Computed values

optB88-vdW run on AsTaF8 (space group #65) (remark: doubtful) finished: orientationally averaged effective hole mass (harmonic average) = 2.827 m0
DFT-r2SCAN run on α-V2O5 (space group #59), biaxially strained by +3% in the (100) plane finished: orientationally averaged effective hole mass (harmonic average) = 3.367 m0, strain energy E_s = 7.150 meV/atom, average in-plane stress (σ_xx + σ_yy)/2 (tensile > 0) = 3.028 GPa
r2SCAN+D3(BJ) run on SnPbBr6 (space group #146) finished: orientationally averaged effective hole mass (harmonic average) = 1.615 m0
PW91 run on CrNaO2 (space group #12) (remark: doubtful) finished: orientationally averaged effective hole mass (harmonic average) = 3.556 m0
DFT (LDA) run on ZrSiC2 (space group #186) finished: orientationally averaged effective hole mass (harmonic average) = 0.698 m0
DFT-PBEsol run on SiO2 (space group #180) (remark: doubtful) finished: orientationally averaged effective hole mass (harmonic average) = 2.769 m0
PBE+D3(BJ) run on Mo4Se4TeS3 (space group #8) finished: orientationally averaged effective hole mass (harmonic average) = 0.977 m0
DFT-PBEsol run on YScGaN3 (space group P3m1) finished: orientationally averaged effective hole mass (harmonic average) = 0.610 m0, modulus of rigidity (Hill average) = 80.41 GPa, modulus of elasticity (Hill average) = 212.1 GPa, C11 = 347.2 GPa, C12 = 140.2 GPa
DFT-PBE run on BiSb3S3Te3, two-dimensional crystal, biaxial in-plane strain ε = +3% (remark: doubtful) finished: orientationally averaged effective hole mass (harmonic average) = 0.944 m0
revPBE run on matlockite-type SrFCl (space group #129) finished: orientationally averaged effective hole mass (harmonic average) = 1.548 m0
DFT (LDA) run on K3Cl2I (space group P-6m2) finished: orientationally averaged effective hole mass (harmonic average) = 0.946 m0, modulus of rigidity (Hill average) = 9.10 GPa, modulus of elasticity (Hill average) = 23.78 GPa, C11 = 27.97 GPa, C12 = 16.27 GPa
DFT-PBE run on CdZnSSe (space group #6), -1% uniaxial deformation along [010] finished: orientationally averaged effective hole mass (harmonic average) = 0.243 m0, strain energy E_s = 0.553 meV/atom, applied uniaxial stress (σ > 0 for tension) = -0.616 GPa